DFT results

- MoRh$_7$ [Fm$\bar{3}$m, cubic]: DFT-PBEsol DOS within ~0.4 eV of E$_F$ 1.123 states/eV per atom
- TaMoS3Te [P2/m]: r2SCAN+D3(BJ) DOS within ~0.4 eV of E$_F$ 0.449 states/eV per atom
- MgYZn$_4$ [P6/mmm, hexagonal], tin replacing magnesium, 1 in 6: r2SCAN+D3(BJ) DOS within ~0.4 eV of E$_F$ 0.409 states/eV per atom
- Rh$_{8}$IrRuV$_{2}$ [C2/m]: WC DOS within ~0.4 eV of E$_F$ 0.946 states/eV per atom
- BaScIrO$_6$ [P312, trigonal], neutral iridium self-interstitial, 27-atom cell: DFT (LDA) DOS within ~0.4 eV of E$_F$ 0.470 states/eV per atom, spin polarisation of the electronic states near the Fermi level -2.58 %, net spin magnetic moment per cell 8.178 Bohr magnetons, largest atomic spin magnetic moment 1.398 Bohr magnetons
- CsAgCl$_3$ [I4/mmm, tetragonal], neutral carbon interstitial, 40-atom cell: r2SCAN+SOC DOS within ~0.4 eV of E$_F$ 0.247 states/eV per atom
- PdAg$_5$Sn$_2$ [P3m1, trigonal], lithium replacing silver (site 3 of 5), 5% Li: DFT-r2SCAN (remark: doubtful: differences from other cells or methods may come from unequal k-meshes, smearings or other settings) DOS within ~0.4 eV of E$_F$ 0.324 states/eV per atom
- CaNb$_2$Ir$_2$ [I4/mmm, tetragonal]: HISS DOS within ~0.4 eV of E$_F$ 0.363 states/eV per atom
- Sr2InSn [P21/m], Ca substituting for Sr (next to 4 In and 3 Sn), 1 in 16: DFT-HSE06 DOS within ~0.4 eV of E$_F$ 0.418 states/eV per atom
- Pt$_2$Pd$_9$Ag [P4/mmm, tetragonal], neutral silver-on-palladium antisite defect (site 4 of 4), 24-atom cell: DFT-HSE06 DOS within ~0.4 eV of E$_F$ 0.973 states/eV per atom
- Zn$_3$Al$_2$Sn$_3$N$_8$ [Pm, monoclinic], lead replacing tin (site 1 of 3), 1 in 6: DFT-r2SCAN DOS within ~0.4 eV of E$_F$ 0.134 states/eV per atom
- InGa$_7$N$_7$As [Pm, monoclinic]: r2SCAN+SOC DOS within ~0.4 eV of E$_F$ 0.054 states/eV per atom
- L10 VIr, ruthenium replacing iridium, 1 in 16: DFT-r2SCAN DOS within ~0.4 eV of E$_F$ 1.020 states/eV per atom
- PtAuGa2 [P-3m1], Si substituting for Ga, 16.7% Si: WC DOS within ~0.4 eV of E$_F$ 0.414 states/eV per atom
- Ti$_3$Bi [Pm$\bar{3}$n, cubic], silicon replacing bismuth, 1 in 8: DFT (LDA) DOS within ~0.4 eV of E$_F$ 1.451 states/eV per atom
- NiAs-type IrSb, ruthenium replacing iridium, 1 in 24: DFT-HSE06 DOS within ~0.4 eV of E$_F$ 0.371 states/eV per atom
- Ta$_3$CN$_2$ [P$\bar{6}$m2, hexagonal], oxygen replacing nitrogen (site 1 of 2), 1 in 16: OFR2 DOS within ~0.4 eV of E$_F$ 0.341 states/eV per atom
- Sc$_2$Rh$_6$B [Fm$\bar{3}$m, cubic], neutral rhodium-on-scandium antisite defect, 36-atom cell: DFT-PBEsol DOS within ~0.4 eV of E$_F$ 0.783 states/eV per atom
- HfMoFe4 [F-43m], neutral Mo vacancy, 24-atom cell: MS0 (remark: doubtful) DOS within ~0.4 eV of E$_F$ 0.841 states/eV per atom, spin polarisation of the electronic states near the Fermi level -2.72 %, net spin magnetic moment per cell 24.57 Bohr magnetons, largest atomic spin magnetic moment 1.833 Bohr magnetons
- TaNb$_4$Cu$_4$Si$_4$ [I4/m, tetragonal], neutral niobium vacancy defect, 26-atom cell: r2SCAN+D3(BJ)-ATM DOS within ~0.4 eV of E$_F$ 0.385 states/eV per atom
- Co$_2$AuS$_4$ [I4$_1$/amd, tetragonal], copper replacing gold, 1 in 4: DFT-HSE06 DOS within ~0.4 eV of E$_F$ 0.293 states/eV per atom
- AgCu$_2$GaS$_4$ [I$\bar{4}$2m, tetragonal], tin replacing gallium, 1 in 4: r2SCAN+SOC DOS within ~0.4 eV of E$_F$ 0.596 states/eV per atom
- ZrNbCoSi$_2$ [I$\bar{4}$m2, tetragonal]: DFT-r2SCAN DOS within ~0.4 eV of E$_F$ 0.583 states/eV per atom, spin polarisation of the electronic states near the Fermi level -2.98 %, largest atomic spin magnetic moment 1.541 Bohr magnetons
- Ca$_2$Ni$_3$CuGa$_4$ [P$\bar{4}$m2, tetragonal], neutral copper-on-gallium antisite defect (site 3 of 3), 30-atom cell: DFT-PBEsol DOS within ~0.4 eV of E$_F$ 0.540 states/eV per atom